[r²SCAN+rVV10] Zn(O2)Cl2 [P-1]: electron mass parallel to the b-axis = 4.9 m_0
[r²SCAN+rVV10] Cs2Hg3Ge2S8 [P-1]: effective electron mass along a direction 3° from [010] = 0.24 m_0, electron effective mass at 24° from the normal to the bc plane = 0.41 m_0, conduction-band effective mass at 9° from [10−1] = 0.60 m_0
[r²SCAN] TlUOsO6 [Imma]: effective electron mass in the c direction = 2.9 m_0, me* along a = 5.0 m_0, electron mass parallel to the b-axis = 5.0 m_0
[r²SCAN+U] monazite LaCrO4: effective electron mass at 14° to the a direction = 2.4 m_0, electron mass parallel to the b-axis = 10 m_0, electron m* at 14° relative to the a–b plane normal = 11 m_0
[r²SCAN+rVV10] K4Ge(P2S6)2 [C2/c]: conduction-band effective mass at 5° from [101] = 1.8 m_0, effective electron mass at 25° to the a direction = 3.5 m_0, electron mass parallel to the b-axis = 5.5 m_0
[r²SCAN+rVV10] CsKSiOS2 [P-1]: conduction-band effective mass at 21° from [01−1] = 0.36 m_0, conduction-band effective mass at 13° from [10−1] = 0.51 m_0, conduction-band effective mass at 6° from [111] = 0.59 m_0
[r²SCAN] Ca2MnN3 [Cmce]: electron mass parallel to the b-axis = 1.3 m_0, effective electron mass in the c direction = 1.4 m_0, me* along a = 3.0 m_0
[r²SCAN] Ba4Y2Cu6O13 [Fmmm]: me* along a = 0.66 m_0, electron mass parallel to the b-axis = 0.81 m_0, effective electron mass in the c direction = 8.2 m_0